Relaxed structures from a DFT study of a regular N atom (as a self-trapping site) near the interface of SiO2 on Si3N4

They can include metastable forms and reference structures, such as a clean host or a free molecule. Learned potentials proposed many of the starting structures, and made any amorphous part.

A periodic cell (H11N81O75Si97, charge -1, net moment 1 μB), relaxed in r2SCAN:
264
Lattice="11.3 0 0 0 11.3 0 0.0291 0.0511 25.4063" pbc="T T T"
O 6.295 10.098 0.121
Si 6.87 8.584 0.247
N 1.781 6.443 0.321
Si 3.214 9.685 0.299
O 10.516 10.565 0.303
O 8.986 5.898 0.369
N 10.708 7.841 0.422
Si 9.634 2.226 0.669
O 5.005 5.885 0.766
N 4.184 8.319 0.803
O 11.088 2.925 0.891
N 1.672 9.231 0.864
Si 1.159 1.996 1.031
Si 6.135 4.763 1.07
N 3.779 11.104 1.057
N 8.31 3.072 1.278
Si 3.479 3.819 1.319
Si 5.512 10.875 1.268
Si 10.002 6.598 1.425
N 6.281 1.004 1.577
O 2.557 2.524 1.636
N 5.094 3.478 1.685
N 9.271 0.838 1.8
N 6.627 7.92 1.827
Si 10.636 11.103 1.872
N 11.203 5.49 1.985
Si 1.53 6.109 1.953
Si 7.781 1.563 2.057
N 0.683 0.866 2.19
N 2.73 4.962 2.325
N 7.111 5.242 2.425
Si 5.024 8.364 2.375
Si 1.308 9.142 2.572
Si 5.519 2.12 2.686
Si 8.044 3.857 2.799
N 10.987 9.739 2.835
N 5.202 10.009 2.778
N 9.138 7.075 2.921
Si 3.749 10.973 2.852
Si 7.383 6.882 2.966
H 10.263 9.04 2.96
N 1.499 7.497 3.069
N 7.078 2.505 3.393
H 3.62 6.823 3.448
N 4.305 1.208 3.542
Si 10.998 4.614 3.453
N 2.377 10.149 3.491
N 0.901 3.426 3.718
N 9.499 3.849 3.725
N 4.397 7.425 3.676
Si 0.721 1.699 3.808
Si 2.434 4.252 3.863
H 9.742 1.882 4.067
N 10.469 1.276 4.413
N 11.17 5.994 4.627
Si 9.668 6.714 4.574
N 6.792 7.28 4.592
Si 1.381 6.867 4.744
N 2.446 5.611 4.817
N 1.965 1.118 4.862
N 3.515 3.475 4.874
Si 3.545 1.823 5.001
Si 1.886 10.7 5.078
H 7.484 2.419 5.209
N 8.498 5.529 5.213
Si 5.189 7.102 5.177
Si 9.108 3.984 5.462
N 0.306 10.424 5.656
Si 10.261 0.349 5.777
N 9.232 7.816 5.848
N 8.164 2.644 5.946
Si 7.774 6.827 5.945
N 4.775 5.639 6.095
Si 3.221 4.789 6.179
N 1.798 7.788 6.168
N 3.1 10.14 6.193
H 11.077 4.807 6.335
N 8.884 10.734 6.285
N 4.322 1.43 6.495
N 5.035 8.247 6.531
H 5.636 10.547 6.515
N 10.339 4.158 6.595
Si 3.329 8.511 6.759
Si 9.246 9.126 6.897
Si 4.338 11.077 6.917
N 10.738 0.876 7.308
N 1.838 5.324 7.311
N 6.983 6.593 7.421
Si 0.341 10.651 7.351
Si 7.542 2.54 7.54
Si 5.768 5.294 7.457
N 6.186 3.598 7.583
N 3.434 3.667 7.589
Si 4.713 2.639 7.734
Si 1.682 6.909 7.723
Si 6.285 8.175 7.833
N 7.653 9.212 7.753
Si 7.927 10.947 7.76
N 6.773 0.964 7.947
N 10.711 9.347 7.971
N 1.627 0.187 8.13
Si 10.386 3.761 8.223
N 3.106 7.711 8.306
Si 0.539 1.463 8.432
N 0.707 3.1 8.36
N 8.992 2.748 8.503
Si 2.072 4.112 8.509
N 4.198 10.877 8.67
N 4.954 5.608 8.927
N 0.517 7.085 9.001
Si 5.549 0.545 9.199
N 8.805 11.218 9.216
Si 0.18 8.707 9.35
N 4.767 2.049 9.428
Si 4.263 7.078 9.431
N 5.554 8.263 9.447
Si 2.594 10.977 9.418
Si 9.392 1.502 9.604
N 10.331 4.84 9.55
H 5.386 5.125 9.707
H 9.401 5.093 9.856
N 1.672 9.599 9.909
N 11.058 1.227 9.985
N 1.816 4.91 10.1
Si 0.315 5.785 10.161
N 6.326 10.862 10.347
Si 3.377 2.411 10.408
N 2.373 1.005 10.671
Si 7.957 11.294 10.686
Si 5.785 9.282 10.809
N 10.867 8.783 10.948
N 8.407 1.679 10.994
H 8.8 7.08 11.029
N 3.87 6.582 11.056
Si 2.956 5.093 11.346
Si 0.617 0.874 11.39
Si 1.158 9.264 11.503
N 3.669 3.527 11.74
N 11.185 6.294 11.812
Si 9.978 7.573 11.762
O 6.991 8.861 11.868
N 4.42 9.278 11.937
N 8.646 10.84 12.229
Si 3.751 7.72 12.327
N 0.937 10.724 12.326
N 2.022 8.069 12.437
Si 9.049 1.24 12.499
N 10.755 1.636 12.614
O 2.236 5.462 12.778
O 5.594 4.802 12.932
Si 1.146 6.65 12.929
Si 7.392 10.008 12.991
N 6.052 11.14 13.086
Si 4.521 3.597 13.275
N 9.608 8.197 13.319
Si 4.571 10.326 13.351
H 10.156 9.037 13.485
O 3.229 11.214 13.598
O 8.033 1.7 13.712
O 5.412 2.322 13.666
N 4.651 7.126 13.763
Si 1.67 10.798 13.85
Si 5.999 6.03 13.902
O 7.448 6.811 13.866
Si 6.501 1.209 14.009
Si 0.092 1.931 14.145
O 1.213 3.089 14.169
O 0.82 6.903 14.518
Si 8.403 7.994 14.507
O 3.594 3.81 14.644
N 7.548 9.486 14.635
O 0.849 0.595 14.677
O 1.501 9.466 14.718
N 4.822 9.607 14.932
O 10.264 2.286 15.23
O 6.198 5.226 15.311
Si 4.5 7.972 15.261
Si 2.24 3.317 15.415
O 6.397 0.579 15.521
Si 1.51 8.041 15.462
Si 6.28 10.233 15.641
O 3.033 7.658 15.845
O 9.089 7.803 15.961
O 2.428 1.895 16.237
O 5.611 7.445 16.353
O 1.486 4.367 16.455
Si 6.316 6.013 16.712
Si 10.235 2.036 16.819
O 10.473 5.807 16.814
O 0.792 8.246 16.89
O 8.749 1.554 17.16
Si 9.285 6.821 17.227
O 0.081 1.006 17.279
O 7.805 6.138 17.347
O 6.185 9.975 17.254
Si 1.688 0.918 17.36
Si 0.182 4.691 17.408
O 1.954 10.591 17.471
O 10.547 3.396 17.605
O 5.461 5.143 17.732
Si 1.205 9.27 18.094
O 4.694 2.794 18.338
Si 7.975 1.798 18.549
O 7.284 3.267 18.578
O 9.667 7.531 18.648
Si 5.841 10.778 18.625
O 4.379 0.163 18.744
O 6.828 0.722 18.73
O 2.268 1.585 18.723
Si 5.802 3.919 18.715
O 11.084 9.733 18.733
O 0.588 5.152 18.89
Si 3.837 1.652 19.108
O 2.082 8.413 19.187
Si 9.977 8.863 19.54
O 9.056 1.497 19.705
O 8.556 9.591 19.771
O 6.03 9.847 19.944
O 5.728 4.62 20.162
O 3.83 6.566 20.188
Si 0.738 4.983 20.491
Si 2.501 7.476 20.469
O 3.945 2.129 20.646
O 1.845 3.817 20.685
O 1.315 6.447 20.935
Si 7.37 9.844 20.866
O 10.607 8.743 21.042
Si 4.832 5.617 21.068
Si 8.97 0.992 21.243
O 10.656 4.545 21.275
Si 3.132 3.247 21.486
O 7.664 11.329 21.5
O 10.238 0.058 21.604
O 2.882 8.457 21.708
O 8.954 2.413 22.024
O 3.984 4.549 21.952
O 5.797 6.537 21.953
O 7.279 8.702 22.011
Si 10.834 9.95 22.138
O 1.113 10.254 22.366
Si 10.049 3.546 22.451
O 2.658 2.441 22.776
Si 6.817 7.386 22.872
O 11.289 2.655 22.956
Si 2.178 9.186 22.96
O 8.098 6.462 23.259
O 10.112 9.442 23.485
Si 1.407 2.91 23.658
O 9.357 4.324 23.693
O 1.448 4.593 23.711
O 1.255 8.123 23.772
O 3.671 6.52 23.982
O 3.222 9.79 24.05
Si 8.338 5.348 24.436
N 6.114 7.75 24.385
Si 2.529 5.48 24.562
H 9.524 1.797 24.702
O 1.502 1.843 24.871
O 6.928 4.735 24.998
Si 4.7 7.13 25.12
Si 9.957 9.246 25.084
O 3.341 4.215 25.168
O 8.438 8.862 25.343
Si 1.062 7.961 25.371

A periodic cell (H11N81O75Si97, charge -1, net moment 1 μB), relaxed in r2SCAN:
264
Lattice="11.3 0 0 0 11.3 0 0.0291 0.0511 25.4063" pbc="T T T"
O 6.304 10.139 0.126
Si 6.869 8.618 0.239
N 1.789 6.463 0.326
Si 3.212 9.722 0.296
O 10.494 10.586 0.313
O 8.992 5.903 0.359
N 10.714 7.857 0.412
Si 9.623 2.25 0.679
O 4.993 5.92 0.778
N 4.183 8.359 0.808
N 1.666 9.262 0.85
O 11.078 2.947 0.912
Si 1.144 2.012 1.042
Si 6.124 4.797 1.075
N 3.775 11.144 1.062
N 8.297 3.099 1.28
Si 3.474 3.823 1.307
Si 5.506 10.911 1.267
Si 10.006 6.611 1.406
N 6.262 1.041 1.596
O 2.554 2.529 1.642
N 5.084 3.51 1.706
N 9.255 0.866 1.82
N 6.628 7.961 1.823
Si 10.613 11.123 1.879
N 11.201 5.499 1.985
Si 1.523 6.126 1.951
Si 7.768 1.596 2.066
N 0.662 0.884 2.203
N 2.712 4.954 2.317
N 7.108 5.279 2.421
Si 5.029 8.412 2.372
Si 1.299 9.184 2.554
Si 5.511 2.155 2.71
Si 8.037 3.891 2.8
N 10.977 9.762 2.84
N 5.201 10.055 2.782
N 9.151 7.1 2.894
Si 3.749 11.021 2.863
Si 7.395 6.92 2.952
H 10.261 9.052 2.954
N 1.476 7.535 3.057
N 7.067 2.546 3.398
Si 10.978 4.608 3.445
H 3.618 6.892 3.471
N 2.373 10.185 3.468
N 4.296 1.265 3.606
N 0.879 3.419 3.722
N 9.492 3.835 3.727
N 4.412 7.475 3.683
Si 0.701 1.689 3.828
Si 2.385 4.238 3.838
H 9.704 1.798 4.119
N 10.476 1.257 4.472
Si 9.662 6.708 4.54
N 11.168 5.985 4.626
N 6.83 7.355 4.578
N 2.429 5.666 4.716
Si 1.348 6.912 4.719
N 1.958 1.126 4.878
N 3.431 3.513 4.975
Si 3.517 1.851 5.095
N 8.455 5.537 5.123
Si 1.901 10.696 5.075
H 7.395 2.465 5.199
Si 5.247 7.184 5.163
Si 9.041 3.997 5.461
N 0.36 10.374 5.687
Si 10.336 0.288 5.824
N 9.267 7.77 5.838
Si 7.791 6.827 5.931
N 8.05 2.703 5.951
Si 3.305 4.97 5.959
N 4.87 5.639 6.025
H 5.619 10.74 5.993
N 1.848 7.688 6.203
N 3.109 10.11 6.153
N 8.949 10.679 6.28
H 10.9 4.929 6.375
N 5.075 8.264 6.541
N 4.19 1.494 6.642
N 10.207 4.24 6.646
Si 3.362 8.512 6.787
Si 4.419 11.07 6.77
Si 9.311 9.074 6.893
N 10.828 0.813 7.345
N 2.255 5.141 7.346
Si 5.789 5.231 7.449
N 6.999 6.527 7.4
Si 0.423 10.599 7.412
Si 7.458 2.453 7.543
N 6.05 3.496 7.671
Si 1.816 6.763 7.728
N 7.695 9.139 7.718
Si 7.983 10.874 7.737
N 6.785 0.829 7.876
Si 6.328 8.12 7.859
N 10.764 9.252 7.936
Si 4.646 2.482 8.084
N 1.703 0.128 8.243
Si 10.278 3.722 8.243
N 0.613 3.1 8.296
N 3.175 7.643 8.297
N 4.39 10.617 8.434
Si 0.597 1.428 8.516
N 8.927 2.664 8.478
Si 1.961 4.045 8.632
N 3.289 3.11 8.869
N 4.9 5.52 8.861
N 0.538 6.881 8.898
Si 5.636 0.268 9.171
N 8.85 11.136 9.187
Si 0.213 8.532 9.283
Si 4.301 6.997 9.444
Si 2.786 10.691 9.385
N 5.631 8.11 9.478
Si 9.386 1.43 9.587
N 10.219 4.791 9.594
H 5.217 4.924 9.617
N 4.975 1.709 9.671
N 1.696 9.374 9.81
N 11.027 1.225 9.992
H 9.384 4.717 10.158
N 1.726 4.84 10.159
Si 0.235 5.697 10.199
N 6.45 10.614 10.297
Si 3.5 2.332 10.45
Si 8.021 11.169 10.674
N 2.189 1.434 10.932
N 10.868 8.665 10.868
Si 5.864 9.112 10.857
N 8.388 1.573 10.968
N 3.855 6.525 11.039
H 8.768 7.016 11.071
Si 2.941 5.046 11.348
Si 0.64 0.988 11.41
Si 1.147 9.226 11.426
N 3.8 3.585 11.671
N 11.154 6.237 11.832
Si 9.958 7.529 11.765
N 4.472 9.166 11.932
O 7.036 8.733 11.957
N 0.922 10.699 12.224
N 8.684 10.763 12.234
Si 3.74 7.652 12.328
N 2.012 8.034 12.415
Si 9.041 1.186 12.486
N 10.71 1.644 12.615
O 2.228 5.432 12.776
Si 1.137 6.622 12.926
O 5.697 4.763 12.97
Si 7.422 9.954 13.007
N 6.071 11.076 13.044
Si 4.567 3.588 13.231
N 9.629 8.174 13.323
Si 4.592 10.256 13.313
H 10.189 9.008 13.48
O 3.237 11.113 13.532
O 5.394 2.264 13.603
O 8.017 1.651 13.686
Si 1.658 10.765 13.75
N 4.65 7.059 13.775
Si 6.027 5.998 13.946
O 7.475 6.784 13.948
Si 6.486 1.162 13.963
Si 0.092 1.933 14.12
O 1.183 3.12 14.172
O 0.813 6.88 14.514
Si 8.44 7.983 14.535
O 0.896 0.602 14.588
O 3.61 3.788 14.592
O 1.436 9.462 14.671
N 7.58 9.473 14.663
N 4.847 9.566 14.909
O 10.268 2.251 15.224
Si 4.498 7.943 15.253
Si 2.255 3.317 15.379
O 6.194 5.203 15.367
Si 1.492 8.05 15.431
O 6.374 0.554 15.485
Si 6.285 10.211 15.631
O 3.016 7.678 15.82
O 9.15 7.81 15.98
O 2.438 1.891 16.206
O 1.53 4.371 16.448
O 5.591 7.435 16.375
Si 6.322 6.022 16.745
Si 10.26 2.013 16.808
O 10.483 5.779 16.825
O 0.792 8.25 16.874
O 0.1 0.965 17.247
O 8.767 1.558 17.164
Si 9.315 6.815 17.238
O 6.184 9.977 17.249
Si 1.709 0.908 17.326
Si 0.219 4.674 17.396
O 7.821 6.166 17.359
O 1.985 10.582 17.459
O 10.608 3.363 17.599
O 5.486 5.172 17.799
Si 1.222 9.266 18.074
O 4.712 2.803 18.358
Si 7.991 1.8 18.547
O 7.302 3.27 18.599
Si 5.851 10.784 18.616
O 6.845 0.723 18.727
O 2.279 1.588 18.693
Si 5.821 3.922 18.746
O 9.705 7.518 18.665
O 11.11 9.733 18.735
O 4.391 0.171 18.752
O 0.612 5.144 18.883
Si 3.839 1.657 19.104
O 2.096 8.403 19.173
Si 10.003 8.861 19.539
O 9.073 1.497 19.704
O 8.578 9.584 19.772
O 6.046 9.849 19.935
O 5.741 4.596 20.209
O 3.836 6.557 20.194
Si 0.737 4.987 20.483
Si 2.507 7.475 20.458
O 3.923 2.125 20.65
O 1.829 3.813 20.705
O 1.319 6.449 20.933
Si 7.384 9.845 20.854
O 10.628 8.755 21.047
Si 4.831 5.609 21.082
Si 8.979 0.995 21.239
O 10.649 4.557 21.271
Si 3.123 3.246 21.493
O 7.679 11.327 21.497
O 10.253 0.075 21.611
O 2.889 8.462 21.699
O 8.951 2.418 22.022
O 3.968 4.551 21.967
O 5.784 6.541 21.972
O 7.278 8.709 22.007
Si 10.85 9.966 22.134
Si 10.039 3.558 22.441
O 1.129 10.271 22.37
O 2.651 2.449 22.793
Si 6.808 7.402 22.871
Si 2.193 9.198 22.95
O 11.278 2.674 22.965
O 8.088 6.481 23.266
O 10.13 9.461 23.486
Si 1.396 2.924 23.662
O 9.336 4.331 23.685
O 1.44 4.607 23.729
O 1.273 8.133 23.766
O 3.671 6.543 23.989
O 3.23 9.809 24.047
Si 8.327 5.36 24.429
N 6.106 7.782 24.386
Si 2.533 5.496 24.56
H 9.523 1.813 24.715
O 1.484 1.862 24.884
O 6.913 4.761 25.003
Si 4.696 7.163 25.124
Si 9.958 9.263 25.078
O 3.352 4.231 25.161
O 8.438 8.875 25.332
Si 1.069 7.981 25.361

A periodic cell (H11N81O75Si97, charge -2), relaxed in r2SCAN:
264
Lattice="11.3 0 0 0 11.3 0 0.0291 0.0511 25.4063" pbc="T T T"
O 6.323 10.153 0.112
Si 6.886 8.631 0.238
O 9.024 5.921 0.342
N 1.813 6.487 0.329
Si 3.233 9.74 0.287
O 10.505 10.608 0.313
N 10.734 7.879 0.402
Si 9.641 2.271 0.68
O 5.012 5.931 0.763
N 4.201 8.376 0.795
N 1.686 9.287 0.843
O 11.097 2.971 0.894
Si 1.161 2.036 1.039
N 3.797 11.167 1.038
Si 6.15 4.815 1.068
N 8.313 3.12 1.271
Si 3.492 3.851 1.312
Si 5.528 10.928 1.255
Si 10.024 6.638 1.404
N 6.286 1.058 1.584
O 2.571 2.556 1.629
N 5.106 3.531 1.691
N 9.275 0.89 1.817
N 6.647 7.977 1.816
Si 10.633 11.149 1.882
N 11.225 5.525 1.973
Si 1.546 6.152 1.959
Si 7.787 1.62 2.064
N 0.684 0.909 2.194
N 2.736 4.979 2.329
N 7.138 5.3 2.401
Si 5.049 8.422 2.372
Si 1.324 9.212 2.556
Si 5.532 2.177 2.696
Si 8.063 3.915 2.802
N 10.999 9.785 2.834
N 5.212 10.074 2.761
Si 3.764 11.05 2.844
N 9.171 7.15 2.868
H 10.284 9.071 2.946
Si 7.415 6.938 2.964
N 1.502 7.565 3.055
N 7.084 2.568 3.389
Si 10.999 4.638 3.439
H 3.649 6.883 3.439
N 2.393 10.222 3.46
N 4.3 1.304 3.571
N 0.903 3.447 3.712
N 9.531 3.829 3.702
N 4.438 7.468 3.661
Si 0.73 1.719 3.824
Si 2.404 4.265 3.86
H 9.738 1.823 4.149
N 10.516 1.264 4.462
Si 9.669 6.754 4.527
N 11.18 6.026 4.601
N 6.851 7.355 4.576
N 2.437 5.692 4.729
Si 1.359 6.942 4.725
N 1.983 1.156 4.871
N 3.432 3.533 5.009
N 8.491 5.567 5.029
Si 3.545 1.869 5.087
Si 1.946 10.73 5.09
H 7.416 2.529 5.221
Si 5.273 7.163 5.155
Si 9.077 4.055 5.442
H 5.626 10.87 5.352
N 0.419 10.381 5.709
Si 10.397 0.286 5.811
N 9.266 7.776 5.837
N 8.086 2.782 5.95
Si 3.32 5.012 5.981
N 4.875 5.657 6.029
Si 7.796 6.781 5.97
N 3.183 10.162 6.129
N 1.841 7.73 6.209
N 9.006 10.693 6.236
H 10.928 4.995 6.366
N 5.048 8.288 6.449
Si 4.674 11.021 6.464
N 4.292 1.435 6.583
N 10.241 4.3 6.63
Si 3.351 8.561 6.764
Si 9.278 9.077 6.884
N 10.839 0.821 7.341
N 2.261 5.194 7.363
N 7.11 6.379 7.396
Si 0.427 10.588 7.447
Si 7.504 2.543 7.547
Si 5.85 5.276 7.457
N 6.046 3.507 7.679
N 7.703 9.236 7.7
Si 8.085 10.961 7.704
Si 1.826 6.823 7.755
N 6.928 0.935 7.852
Si 6.043 8.793 7.852
N 10.728 9.254 7.946
N 5.206 10.342 7.924
Si 4.676 2.451 8.018
Si 10.322 3.76 8.223
N 1.696 0.104 8.294
N 0.643 3.108 8.268
N 3.18 7.723 8.303
Si 0.612 1.432 8.5
N 8.973 2.728 8.489
Si 1.99 4.055 8.609
N 3.302 3.083 8.824
N 4.882 5.546 8.843
N 0.565 6.924 8.949
Si 5.749 0.21 9.038
N 8.901 11.188 9.203
Si 0.119 8.553 9.332
Si 4.338 7.04 9.423
N 4.918 1.565 9.526
N 5.602 8.195 9.495
Si 9.399 1.496 9.61
N 10.268 4.799 9.588
H 5.206 4.957 9.6
Si 2.689 10.735 9.626
N 1.501 9.448 9.913
N 11.052 1.293 10.007
H 9.354 4.905 10.001
N 1.742 4.819 10.15
Si 0.267 5.701 10.205
N 6.463 10.652 10.322
Si 3.505 2.236 10.367
Si 8.038 11.185 10.668
N 2.251 1.194 10.859
N 10.736 8.588 10.925
Si 5.818 9.166 10.877
N 8.396 1.596 10.992
N 3.86 6.532 11.03
H 8.7 6.837 11.212
Si 2.975 5.026 11.311
Si 0.631 0.938 11.412
Si 1.013 9.172 11.499
N 3.776 3.498 11.629
Si 9.904 7.41 11.828
N 11.161 6.172 11.866
O 6.999 8.746 11.974
N 4.448 9.168 11.999
N 8.668 10.769 12.249
Si 3.71 7.65 12.326
N 0.851 10.664 12.292
N 1.969 7.998 12.434
Si 9.034 1.183 12.502
N 10.711 1.621 12.636
O 2.267 5.39 12.758
Si 1.151 6.557 12.939
O 5.625 4.758 12.955
Si 7.398 9.958 13.01
N 6.042 11.074 13.085
Si 4.532 3.548 13.206
N 9.604 8.094 13.378
Si 4.561 10.251 13.355
H 10.159 8.937 13.502
O 5.395 2.263 13.625
O 3.194 11.098 13.589
O 8.013 1.642 13.715
N 4.607 7.049 13.798
Si 1.617 10.731 13.798
Si 5.968 5.979 13.95
Si 6.479 1.157 13.988
O 7.416 6.769 13.978
Si 0.078 1.899 14.142
O 1.181 3.075 14.17
O 0.847 6.803 14.54
O 3.589 3.752 14.583
Si 8.389 7.963 14.561
O 0.86 0.566 14.651
O 1.407 9.413 14.701
N 7.563 9.471 14.672
N 4.827 9.563 14.952
O 10.266 2.258 15.248
Si 4.487 7.935 15.272
Si 2.242 3.29 15.379
O 6.149 5.166 15.365
O 6.366 0.553 15.516
Si 1.489 7.996 15.45
Si 6.277 10.207 15.644
O 3.014 7.667 15.871
O 9.079 7.799 16.023
O 2.428 1.875 16.226
O 1.505 4.345 16.443
O 5.592 7.416 16.382
Si 6.299 5.989 16.739
Si 10.249 2.008 16.828
O 10.458 5.767 16.831
O 0.777 8.201 16.891
O 8.754 1.547 17.169
Si 1.693 0.888 17.337
O 0.084 0.961 17.281
Si 9.277 6.786 17.255
O 6.194 9.965 17.267
Si 0.202 4.665 17.396
O 7.796 6.104 17.369
O 1.962 10.561 17.457
O 10.589 3.358 17.626
O 5.449 5.152 17.795
Si 1.21 9.238 18.071
O 4.698 2.785 18.362
Si 7.978 1.796 18.549
O 7.287 3.263 18.589
Si 5.848 10.773 18.625
O 6.832 0.721 18.745
O 2.269 1.558 18.708
Si 5.805 3.91 18.743
O 9.669 7.488 18.687
O 11.096 9.7 18.729
O 4.384 0.152 18.758
O 0.615 5.149 18.875
Si 3.831 1.638 19.111
O 2.099 8.398 19.176
Si 9.988 8.84 19.542
O 9.065 1.504 19.703
O 8.573 9.587 19.766
O 6.043 9.849 19.952
O 5.745 4.591 20.203
O 3.849 6.557 20.19
Si 0.748 4.986 20.475
Si 2.519 7.472 20.459
O 3.925 2.115 20.654
O 1.845 3.814 20.688
O 1.331 6.446 20.93
Si 7.389 9.847 20.858
O 10.617 8.745 21.049
Si 4.844 5.612 21.08
Si 8.99 0.996 21.237
O 10.66 4.555 21.258
Si 3.132 3.249 21.489
O 7.691 11.328 21.502
O 10.268 0.073 21.587
O 2.906 8.459 21.695
O 8.97 2.416 22.022
O 3.979 4.553 21.961
O 5.803 6.542 21.963
O 7.295 8.71 22.005
Si 10.862 9.966 22.124
O 1.144 10.265 22.338
Si 10.055 3.561 22.439
O 2.662 2.461 22.792
Si 6.824 7.404 22.872
Si 2.209 9.203 22.944
O 11.3 2.686 22.957
O 8.109 6.486 23.252
O 10.152 9.485 23.485
Si 1.412 2.944 23.667
O 9.353 4.341 23.673
O 1.456 4.627 23.724
O 1.288 8.146 23.763
O 3.686 6.557 23.979
O 3.244 9.826 24.032
Si 8.35 5.373 24.426
N 6.124 7.793 24.378
Si 2.546 5.518 24.564
H 9.541 1.83 24.715
O 1.501 1.875 24.879
O 6.933 4.778 24.989
Si 4.711 7.179 25.12
Si 9.975 9.284 25.08
O 3.36 4.251 25.163
O 8.453 8.889 25.31
Si 1.089 8.003 25.364
